Simulation summary

Q: What does r2SCAN give for a (101̄1)-oriented Be₃B₁₄ surface (R3m)?
A: The E_surf is 1.82 J/m².

Task: estimate the r2SCAN result for the (012) surface of LiSbO3 (Pnna).
Answer: E_surf 1.29 J/m²

Task: estimate the r2SCAN result for a (1 0 0)-oriented rock-salt vanadium nitride surface.
Answer: E_surf 1.19 J/m²

Task: estimate the r²SCAN+rVV10 result for a (123̄1)-oriented Cr₂Mn surface (P3̄m1).
Answer: E_surf 2.28 J/m²

Q: What does r2SCAN give for a (2 1 1)-oriented dihafnium silicide surface (I4/mcm)?
A: The E_surf is 2.27 J/m².

Task: estimate the r2SCAN result for the (001) surface of WNiBe (Pnma) (no spin).
Answer: E_surf 3.52 J/m²

Q: What does r2SCAN give for the (001) surface of CrCoNiCuH4 (Cm)?
A: The E_surf is 0.49 J/m².

Q: What does r2SCAN give for a (1 1 1)-oriented C15 LaNi₂ surface (Fd3̄m) (non-spin-polarized)?
A: The E_surf is 1.01 J/m².

Q: What does r2SCAN give for a (3 3 1)-oriented MgZrCu₄ surface (F4̄3m)?
A: The E_surf is 1.78 J/m².

Q: What does r2SCAN give for a (1 1 1)-oriented Sr₄Be₃Si₂₀ surface (Pm3̄n) (another cut of the same face)?
A: The E_surf is 0.99 J/m².

Q: What does r2SCAN give for a (0 0 1)-oriented Rh₃CuAl₄ surface (P4/mmm)?
A: The E_surf is 1.89 J/m².

Q: What does r²SCAN+rVV10 give for a (1 3 0)-oriented Cr₃TeSe₂ surface (Cmcm)?
A: The E_surf is 0.69 J/m².

Q: What does r2SCAN give for a (1 0 5)-oriented Mn₂FeS₃ surface (I4/mmm) (remark: perhaps lowered by a distortion)?
A: The E_surf is 0.82 J/m².

Task: estimate the r2SCAN result for the (01-14) surface of ScW2Re2C4 (P-3m1).
Answer: E_surf 2.77 J/m²

Task: estimate the r2SCAN result for a (101̄0)-oriented CuZr₂N₃ surface (P6₃/mmc).
Answer: E_surf 1.51 J/m²

Task: estimate the r2SCAN result for a (1 1 0)-oriented Cs₄Bi₃O₂F₁₅ surface (Pmm2).
Answer: E_surf 0.05 J/m²

Task: estimate the r2SCAN result for the (10-2) surface of Rb3K11(Se3)(PO4)4 (P1).
Answer: E_surf 0.27 J/m²

Task: estimate the r2SCAN result for a (011̄2)-oriented ScZrO₃ surface (R32).
Answer: E_surf 1.32 J/m²

Q: What does r²SCAN+rVV10 give for a (101̄1)-oriented ordered GeTe₀.₇₅S₀.₂₅ surface (R3m)?
A: The E_surf is 0.31 J/m².

Task: estimate the r2SCAN result for a (4 2 1̄)-oriented V₄Rh surface (C2/m).
Answer: E_surf 2.99 J/m²

Task: estimate the r2SCAN result for the (100) surface of LiAgF4 (C2/m).
Answer: E_surf 0.26 J/m²

Task: estimate the r2SCAN result for the (001) surface of Mn2CuZn (P4mm).
Answer: E_surf 1.69 J/m²

Task: estimate the r2SCAN result for a (101̄3)-oriented Hf₄VC₃P₂ surface (P3̄m1).
Answer: E_surf 1.85 J/m²

Q: What does r2SCAN give for a (1 1 0)-oriented Zn₄Ge₅As₆Te surface (F4̄3m)?
A: The E_surf is 0.63 J/m².

Q: What does r2SCAN give for a (0 1 1)-oriented α-lithium aluminum hydride surface (P2₁/c)?
A: The E_surf is 0.21 J/m².

Task: estimate the r2SCAN result for the (001) surface of LaMoO3 (Pnma).
Answer: E_surf 1.47 J/m²

Task: estimate the r2SCAN result for a (2 1 1)-oriented Y₂FeRu surface (I4/mmm).
Answer: E_surf 1.25 J/m²

Q: What does r²SCAN+rVV10 give for a (1 0 9)-oriented Ba₃Mn₂Cu₄As₂Te₄ surface (I4/mmm)?
A: The E_surf is 0.53 J/m².

Q: What does r²SCAN+rVV10 give for a (1 0 1)-oriented Li₂InGaSe₄ surface (I4̄)?
A: The E_surf is 0.58 J/m².

Q: What does r2SCAN give for a (1 0 5)-oriented Os₃CuAl₆ surface (P4/mmm)?
A: The E_surf is 2.19 J/m².

Task: estimate the r2SCAN result for a (2 1 1)-oriented WCoBe surface (Imma).
Answer: E_surf 3.22 J/m²

Task: estimate the r2SCAN result for a (0 1 1)-oriented MnCo₂B surface (Amm2).
Answer: E_surf 2.04 J/m²